YZn2AuO4 in P-3m1 was studied in the study of doping limits (r²SCAN, against HSE06's band edges), where its p-type pinning energy relative to the VBM equals 0.03 eV and its n-type doping limit below the conduction band minimum equals 1.16 eV.
Within r²SCAN+U, Sr6MgFe2WO14 in P4/n (remark: the magnetic order is undecided) is found to have a total magnetic moment per atom of 0.3 μB/atom.
Ba2GeSiN4 in Cmc21 was studied in HSE06, where its calculated band-gap energy equals 2.4 eV.
Within r2SCAN, La4Al3O10 in I4/mmm is found to have a heat of formation of -3.5 eV per atom.